DFT results

With HSE06+D3(BJ), we obtain for a 2D sheet of monoclinic HfZrSe₂Te₂ (Pm, monoclinic) (1 layer) (remark: doubtful: this k-mesh is coarse for a metal) an ionization potential (IP) of 5.1 eV.

Calculations on the (100) surface of Al5P3As2 (C2) (13.2 Å film) with HISS yield an ionization potential (IP) of 5.7 eV.

With N12, we obtain for the (010) surface plane of marcasite-type osmium ditelluride (16.0 Å film) an ionization potential (IP) of 4.4 eV.

With HSE06 hybrid DFT, we obtain for the (100) surface plane of orthorhombic Zn₃SSeTe (Imm2, orthorhombic) (8.1 Å film) an ionization potential (IP) of 5.8 eV.

With DFT (PBEsol), we obtain for the (11-20) surface of MgCdSe2 (R-3m) (3.9 Å film) an ionization potential (IP) of 5.3 eV.

Calculations on the (100) surface plane of orthorhombic CdHg₂SeTe₂ (Imm2, orthorhombic) (6.8 Å film) with DFT-LDA yield an ionization potential (IP) of 5.2 eV.

With HSE06 hybrid DFT, we obtain for a 2D sheet of Te₂Se (remark: doubtful) an ionization potential (IP) of 6.0 eV.

Calculations on the (111) surface plane of K2PtCl6-type potassium hexachlorotitanate (22.5 Å film) with TM yield an ionization potential (IP) of 6.8 eV.

With sX-LDA, we obtain for the (010) surface of Cd2HgSSe2 (Cmc21) (7.4 Å film) an ionization potential (IP) of 6.4 eV.

Calculations on a 2D sheet of rhombohedral Sr₂SeBr₂ (R3̄m, rhombohedral) (3 layers) with HSE06+D3 yield an ionization potential (IP) of 7.4 eV.

Calculations on the (112̄0) surface plane of trigonal Hg₂ZnSe₃ (P3m1, trigonal) (10.5 Å film) with TASK yield an ionization potential (IP) of 5.7 eV.

With DFT (PBEsol), we obtain for the (112̄0) surface plane of trigonal SrGa₂Si₂ (P3̄m1, trigonal) (4.2 Å film) an ionization potential (IP) of 4.0 eV.

With DFT (PBEsol), we obtain for the (010) surface plane of monoclinic NaPSe₃ (C2/m, monoclinic) (15.3 Å film) an ionization potential (IP) of 4.4 eV.

With HSE06 hybrid DFT, we obtain for a (112̄0) slab of BaAlSnH (about 11 Å thick (on the ordered crystal's own axes), with I for the outermost H) an ionization potential (IP) of 4.5 eV.

With HISS, we obtain for Be substituting for B in a sheet of UB2O6 (1 in 6) an ionization potential (IP) of 9.9 eV.

With HSE06 hybrid DFT, we obtain for the (112̄0) surface plane of trigonal Al₂WO₆ (P3̄1m, trigonal) (7.2 Å film) (remark: doubtful: the cell's symmetry or starting geometry may have kept it from a lower structure) an ionization potential (IP) of 8.2 eV.

Calculations on the (11-20) surface of MgHg3Te4 (R3m) (6.9 Å film) with HSEsol yield an ionization potential (IP) of 5.5 eV.

Calculations on the (010) surface plane of orthorhombic CdHg₃ZnSe₅ (Imm2, orthorhombic) (8.5 Å film) with DFT (PBEsol) yield an ionization potential (IP) of 5.4 eV.

With HSE06 hybrid DFT, we obtain for the (100) surface of CaRhBi (Pnma) (3.6 Å film) (remark: doubtful: this k-mesh is coarse for a metal) an ionization potential (IP) of 3.7 eV.

Calculations on the (010) surface of SrZn2F6 (C2/m) (4.0 Å film) with DFT-LDA yield an ionization potential (IP) of 7.9 eV.

Calculations on a 2D sheet of monoclinic Mo₃S₂Se₃Te (Cm, monoclinic) (1 layer) with r2SCAN+D3(BJ) (remark: doubtful) yield an ionization potential (IP) of 5.2 eV.

With r2SCAN meta-GGA, we obtain for the (101) surface plane of tetragonal CaBi₂F₈ (I4/mmm, tetragonal) (10.0 Å film) an ionization potential (IP) of 8.0 eV.

Calculations on the (100) surface plane of orthorhombic Ba₂HgAsBi (Cmc2₁, orthorhombic) (9.6 Å film) with DFT (PBEsol) yield an ionization potential (IP) of 3.3 eV.

With HSE06+D3, we obtain for a 2D sheet of hexagonal In₂TeSe (P6₃mc, hexagonal) (1 layer) (remark: doubtful) an ionization potential (IP) of 6.2 eV.

With DFT (PBEsol), we obtain for the (112̄0) surface plane of trigonal Mg₂CdHgSe₄ (P3m1, trigonal) (4.3 Å film) an ionization potential (IP) of 5.9 eV.

Calculations on the (112̄0) surface plane of hexagonal Ca₂NCl (calcium nitride chloride) (P6₃/mmc, hexagonal) (9.0 Å film) with r2SCAN+D3(BJ) (remark: doubtful: the result may owe much to the strain of another method's geometry) yield an ionization potential (IP) of 3.4 eV.

With vdW-DF2, we obtain for the (112̄0) surface plane of rhombohedral AcCuF₆ (R3̄m, rhombohedral) (3.6 Å film) an ionization potential (IP) of 8.5 eV.

Calculations on the (112̄0) surface plane of trigonal CsCdBiBr₆ (P312, trigonal) (10.9 Å film) with DFT (PBEsol) yield an ionization potential (IP) of 6.7 eV.

With HSE06 hybrid DFT, we obtain for the (112̄0) surface plane of hexagonal Sc₂CS (P6₃/mmc, hexagonal) (8.5 Å film) an ionization potential (IP) of 4.4 eV.

Experiment gives CdSe (phase not stated) an ionisation energy of 6.62 eV (photothreshold). Calculations on the (001) surface of CdSe (P42/mnm) (10.8 Å film) with DFT-LDA yield an ionization potential (IP) of 5.8 eV.

Calculations on the (001) surface plane of inverse perovskite Ba₃SiO (11.1 Å film) with DFT (PBEsol) yield an ionization potential (IP) of 1.8 eV.

Calculations on the neutral Mn_Cl defect in a sheet of CaMnCl₆ (32-atom cell) with HISS (remark: doubtful: a label or description may not fit the structure that was computed) yield an ionization potential (IP) of 8.5 eV.